First-principles data

At the r2SCAN meta-GGA level, an O atom (bonded to 1 Ga and 3 Zn; 3.65 Å from the defect) at an O vacancy (charge 0; the missing O was bonded to 2 Ga and 2 Zn; nearest metals Ga at 1.2 Å, Zn at 1.8 Å, Zn at 1.9 Å, Ga at 2.6 Å and Ga at 2.9 Å) in reduced-density amorphous InGaZnO4 (ρ = 5.53 g cm⁻³) (remark: not checked against measurements; a learned potential made the glass; with the core hole its sign may differ) shows an O 1s binding energy shift in the initial-state approximation, relative to the O mean in the pristine film of 0.59 eV and an O 1s binding energy shift without final-state effects, relative to the same atom in the absence of the defect of 0.12 eV.
At the r2SCAN meta-GGA level, an O atom (bonded to 2 In and 2 Zn; to 2 In and 1 Zn without the defect; 2.53 Å from the defect) at interstitial H (charge -1; as a hydroxyl; nearest metals Zn at 2.5 Å, Zn at 2.5 Å, Zn at 2.6 Å, Zn at 2.6 Å and In at 2.7 Å) in a-InZnO (In:Zn = 1:2) (remark: not checked against measurements; a learned potential made the glass; it may ionize in a larger cell; metals trap two of the electrons, and in HSE06 such forms are almost never as stable as charge +1; without the cell's charged background, about 0.2 eV higher per unit of positive charge; with the core hole its sign may differ) shows an O 1s binding energy shift in the initial-state approximation, relative to the O mean in the pristine film of -0.55 eV and an O 1s binding energy shift without final-state effects, relative to the same atom in the absence of the defect of -0.18 eV.
At the r2SCAN meta-GGA level, an O atom (bonded to 1 In and 3 Zn; 3.82 Å from the defect) at interstitial H (charge -1; as H on metal; nearest metals Zn at 1.7 Å, Zn at 1.9 Å, In at 2.5 Å, Zn at 2.6 Å and Zn at 2.7 Å) in amorphous In-Zn oxide (In:Zn = 1:5) (remark: not checked against measurements; a learned potential made the glass; usually not the lowest form at this charge; without the cell's charged background, about 0.2 eV higher per unit of positive charge; with the core hole its sign may differ) shows an O 1s binding energy shift in the initial-state approximation, relative to the O mean in the pristine film of 0.22 eV and an O 1s binding energy shift without final-state effects, relative to the same atom in the absence of the defect of -0.02 eV.
According to r2SCAN meta-GGA, an O atom (bonded to 1 Ga and 3 Zn; 3.06 Å from the defect) at interstitial H (charge -1; as H on metal; nearest metals Ga at 1.6 Å, Ga at 2.4 Å, Zn at 2.4 Å, Zn at 2.9 Å and In at 3.2 Å) in amorphous mixed oxide of indium, gallium and zinc in the atomic proportions 5:1:6 (remark: not checked against measurements; a learned potential made the glass; usually not the lowest form at this charge; without the cell's charged background, about 0.2 eV higher per unit of positive charge; with the core hole its sign may differ) has an O 1s binding energy shift in the initial-state approximation, relative to the O mean in the pristine film of 1.00 eV and an O 1s binding energy shift without final-state effects, relative to the same atom in the absence of the defect of -0.07 eV.
At the r2SCAN meta-GGA level, an O atom (neighbours Zn at 2.05 Å (which has 4 O), Ga at 2.08 Å (4 O), In at 2.16 Å (6 O), In at 2.19 Å (6 O); 3.81 Å from the defect) at interstitial H (charge -1; as H on metal; nearest metals Ga at 1.8 Å, In at 2.1 Å, Zn at 2.6 Å, Zn at 2.7 Å and In at 3.0 Å) in amorphous mixed oxide of indium, gallium and zinc in the atomic proportions 2:1:1 (remark: not checked against measurements; a learned potential made the glass; usually not the lowest form at this charge; without the cell's charged background, about 0.2 eV higher per unit of positive charge; with the core hole its sign may differ) shows an O 1s binding energy shift in the initial-state approximation, relative to the O mean in the pristine film of -0.17 eV and an O 1s binding energy shift without final-state effects, relative to the same atom in the absence of the defect of -0.42 eV.
At the r2SCAN meta-GGA level, an O atom (bonded to 2 In and 1 Ga; 3.50 Å from the defect) at an O vacancy (charge 0; the missing O was bonded to 1 In and 2 Ga; nearest metals Ga at 1.6 Å, In at 2.2 Å, Ga at 3.1 Å, Ga at 3.7 Å and In at 3.8 Å) in a-InGaO (In:Ga = 1:1) (remark: not checked against measurements; a learned potential made the glass; with the core hole its sign may differ) shows an O 1s binding energy shift in the initial-state approximation, relative to the O mean in the pristine film of 0.08 eV and an O 1s binding energy shift without final-state effects, relative to the same atom in the absence of the defect of 0.04 eV.
According to r2SCAN meta-GGA, an O atom (bonded to 2 In and 2 Zn; 3.57 Å from the defect) at interstitial H (charge -1; as a hydroxyl; nearest metals Ga at 2.4 Å, Ga at 2.6 Å, Zn at 2.6 Å, In at 2.7 Å and In at 2.8 Å) in amorphous mixed oxide of indium, gallium and zinc in the atomic proportions 5:1:3 (remark: not checked against measurements; a learned potential made the glass; it may ionize in a larger cell; metals trap two of the electrons, and in HSE06 such forms are almost never as stable as charge +1; includes a lasting rearrangement of the glass; without the cell's charged background, about 0.2 eV higher per unit of positive charge; with the core hole its sign may differ) has an O 1s binding energy shift in the initial-state approximation, relative to the O mean in the pristine film of -0.13 eV and an O 1s binding energy shift without final-state effects, relative to the same atom in the absence of the defect of 0.07 eV.
According to r2SCAN meta-GGA, an O atom (bonded to 3 In and 1 Ga; 2.76 Å from the defect) at an O vacancy holding one H (charge -1; as H on metal; the missing O was bonded to 3 In and 1 Zn; nearest metals In at 1.9 Å, In at 2.2 Å, In at 2.2 Å, In at 2.4 Å and Zn at 2.9 Å) in amorphous mixed oxide of indium, gallium and zinc in the atomic proportions 4:2:3 (remark: not checked against measurements; a learned potential made the glass; it may ionize in a larger cell; metals trap two of the electrons, and in HSE06 such forms are almost never as stable as charge +1; without the cell's charged background, about 0.2 eV higher per unit of positive charge; with the core hole its sign may differ) has an O 1s binding energy shift in the initial-state approximation, relative to the O mean in the pristine film of 0.35 eV and an O 1s binding energy shift without final-state effects, relative to the same atom in the absence of the defect of 0.23 eV.
At the r2SCAN meta-GGA level, an O atom (bonded to 2 In, 1 Ga and 1 Zn; 2.66 Å from the defect) at an O vacancy (charge 0; the missing O was bonded to 2 In, 1 Ga and 1 Zn; nearest metals Ga at 1.3 Å, In at 2.0 Å, In at 2.4 Å, Zn at 2.5 Å and In at 3.5 Å) in amorphous In-Ga-Zn oxide (In:Ga:Zn = 4:1:1) (remark: not checked against measurements; a learned potential made the glass; with the core hole its sign may differ) shows an O 1s binding energy shift in the initial-state approximation, relative to the O mean in the pristine film of 0.36 eV and an O 1s binding energy shift without final-state effects, relative to the same atom in the absence of the defect of 0.17 eV.